Calculated properties

According to MACE-MPA-0 (machine-learned potential), tetragonal Cr$_2$Rh$_3$ (space group I4/mmm) has an E$_f$ of -0.07 eV per atom.
At the GGA-PBEsol level, tetragonal YCu$_2$Ni$_2$In (space group P$\bar{4}$m2) shows an E$_f$ of -0.34 eV per atom.
At the HSE06 level, tetragonal BeZn$_3$Te$_4$ (space group I$\bar{4}$2m) shows an E$_f$ of -0.57 eV per atom.
According to HSE06, Ru4Au5 (space group I4/mmm) has an E$_f$ of 0.39 eV per atom.